{"formula": "nickel monoaluminide (NiAl)", "sg": "Pm-3m", "case": "solute Ru atoms, chemical potentials bounded by the elemental phases or spontaneous vacancy formation, competing compounds not considered", "xc": "RPBE on r²SCAN geometries", "remark": "the same calculation in r2SCAN missed its lab check", "equilibrium activation energy of diffusion by Ni vacancies, from its most stable site (Ni-rich) [eV]": 4.19, "equilibrium activation energy of diffusion by Ni vacancies, from its most stable site (Al-rich) [eV]": 3.15}